Calculated properties

Calculations on Zn and Ti co-doped wurtzite AlN (16.7% and 16.7% of cation sites, respectively) ((0001) film at +1% biaxial strain, one quasi-random Al32Zn8Ti8N48 cell) with r2SCAN+rVV10 yield a mean Born effective charge of Al (perpendicular to c) of 2.67 e, a mean Born effective charge of Al (along c) of 2.82 e, a mean Born effective charge of Zn (perpendicular to c) of 1.86 e, a mean Born effective charge of Zn (along c) of 2.02 e, a mean Born effective charge of Ti (perpendicular to c) of 3.50 e and a mean Born effective charge of Ti (along c) of 3.89 e.